Simulation summary

| compound | space group | functional | remark | largest spin moment on one atom [μB] |
|---|---|---|---|---|
| Nb9Ni4Ge | I4/mcm | GGA-PBE | - | 0.000 |
| MnLiS2 | C2/m | HSE | not the ground state | 3.745 |
| Ni6Nb6C | Fd-3m | GGA-PBE | - | 0.000 |
| MoV2NbO6 | R3 | GGA-PBEsol | doubtful | 1.572 |